Calculations on Ba3Pt (#63) with r²SCAN+rVV10 yield a density of states at the Fermi level of 0.61 per eV per atom.
With HSE06, we obtain for Li3Cd2PtO6 (#12) a calculated Eg of 0.00 eV.
Calculations on Nb3Mo (#123) with r2SCAN yield a real part of the dielectric function at 633 nm of -2.4 and an ε2 at 633 nm of 23.
Calculations on Ba3Ti20O40 (#12) with HSE06 yield a calculated Eg of 1.29 eV.
Calculations on BaMg3Au (#11) with r2SCAN yield a ⟨q_Bader⟩(Ba) of 1.08 e, a ⟨q_Bader⟩(Mg) of 0.51 e and a ⟨q_Bader⟩(Au) of -2.60 e.
Calculations on Mg5Ir6Sn (Cmmm) with r2SCAN yield a ⟨q_Bader⟩(Mg) of 1.62 e, a ⟨q_Bader⟩(Ir) of -1.51 e and a ⟨q_Bader⟩(Sn) of 0.93 e.
Calculations on KMoBr6 (#15) with r²SCAN+U+rVV10 yield an average atomic basin volume of potassium from Bader analysis of 20.2 Å³, an average atomic basin volume of molybdenum from Bader analysis of 13.2 Å³ and an average atomic basin volume of bromine from Bader analysis of 35.3 Å³.
Calculations on Y8MgS4 (#87) with r²SCAN+rVV10 yield an Y 4d partial density of states at the Fermi level per eV per Y atom of 0.81 and a S 3p partial density of states at the Fermi level per eV per S atom of 0.062.
Calculations on (O2)Zn2F5 (#65) with r2SCAN yield a μ_0M_s of 0.11 T and a degree of spin polarisation at the Fermi energy of 84 %.
With HSE06, we obtain for Rh6IrGa (#123) a calculated Eg of 0.00 eV.
With r²SCAN+rVV10, we obtain for KUOS2 (#11) an occupation n_3p per K atom of 6.0, a potassium 3p band centre (filled states only, valence band top at zero) of -12.93 eV, an occupation n_6d per U atom of 2.0, a uranium 6d band centre (filled states only, valence band top at zero) of -3.43 eV, an occupation n_5f per U atom of 2.7 and a uranium 5f band centre (filled states only, valence band top at zero) of -1.45 eV.
With r2SCAN, we obtain for Sc2RhAu (P4/mmm) a density of states at the Fermi level with spin-orbit coupling of 0.59 per eV per atom.
Calculations on Y2ZrRh3 (#164) with r2SCAN yield an Y 4d partial density of states at the Fermi level per eV per Y atom of 0.32, a Zr 4d partial density of states at the Fermi level per eV per Zr atom of 0.64 and a Rh 4d partial density of states at the Fermi level per eV per Rh atom of 0.55.
Calculations on La4Ni2Hg3 (#10) with r2SCAN yield a density of states at the Fermi level with spin-orbit coupling of 0.69 per eV per atom.
Calculations on Mg14ZnCrO16 (#47) with HSE06 yield a calculated Eg of 2.19 eV.
With r²SCAN+U, we obtain for Mn3O2F6 (#2) a μ_0M_s of 1.03 T and a degree of spin polarisation at the Fermi energy of 100 %.